First-principles data

With r2SCAN+rVV10, we obtain for an O atom (in C10H10O3Y; bonded to 2 O) of the adsorbed product of the step O-Y(C5H5)2* + O3 → O-Y(C5H5)(C5H5O3)* (earlier: YCp3 binds at O-H and loses Cp as CpH) on hydroxylated α-cristobalite SiO2(101) (single silanols, 4.9 OH/nm²) (adsorption density 0.61 nm⁻²) (remark: the product may have lower forms) a smallest bonded O–O distance of 1.43 Å, a d_max(O–O) of 1.44 Å and a z coordinate relative to the highest non-hydrogen atom of the slab without adsorbate of 2.4 Å.